ZrGe4SiN8 (space group I-4) by SCAN+rVV10 → theoretical minimum vertical band gap 2.264 eV
CdCu4S7Si2 (space group C2, No. 5) by PBE0-1/3 → theoretical minimum vertical band gap 3.844 eV
CaCdOS (space group P6_3mc, No. 186), +1% strain applied along the [0001] axis by MN12-SX → theoretical minimum vertical band gap 2.651 eV
F2Xe (space group I4/mmm, No. 139) by rVV10 → theoretical minimum vertical band gap 2.338 eV
CaO6Pb2Ti (space group P4mm, No. 99) by WC → theoretical minimum vertical band gap 1.728 eV
PbTi3O7 (space group P21/m), -3% uniaxial strain along [010] by DFT-HSE06 → theoretical minimum vertical band gap 3.564 eV
CrNa2O4 (space group R-3, No. 148), -0.5% (0001) biaxial strain by DFT-r2SCAN → theoretical minimum vertical band gap 3.252 eV
Mo2S5Te3W2 (space group P3m1, No. 156), -0.8% strain applied along the [11-20] axis by rev-vdW-DF2 (remark: doubtful: the gap is so narrow that the bands may be crossed or inverted) → theoretical minimum vertical band gap 0.704 eV
AsB2Ga2N3 (space group Imm2, No. 44), in the Al2B2N3As lattice by DFT-HSE06 → theoretical minimum vertical band gap 2.435 eV
Ag3C6CsK2 (space group C2/m, No. 12) by DFT (LDA) → theoretical minimum vertical band gap 2.640 eV
Pb3Zn3SeTe5 (space group P3m1) by r2SCAN+rVV10 (remark: doubtful: the gap is so narrow that the bands may be crossed or inverted) → theoretical minimum vertical band gap 0.675 eV
MgNa2S4Sn (space group I-4, No. 82) by DFT-HSE06 (remark: doubtful: it relaxed to a cell whose proportions differ from the given one's by over 8%) → theoretical minimum vertical band gap 3.566 eV, hole effective mass (harmonic mean over directions) 0.814 m_e, Hill shear modulus 10.37 GPa, Hill-averaged Young's modulus 27.95 GPa, C11 56.61 GPa, C12 25.85 GPa